r2SCAN gives N_{i} in monoclinic hafnium oxide (P21/c) (total spin moment of 0 μB in the -1 charge state and 1 μB in the -2 charge state) (remark: one charge is never the lowest (negative U); one vibration describes it poorly; from an extrapolated curve; such barriers missed their lab check, and real ones can be far lower) a classical capture barrier from the configuration-coordinate curves (electron capture at charge -1) of 0.41 eV and a Marcus capture barrier (electron capture at charge -1) of 0.29 eV.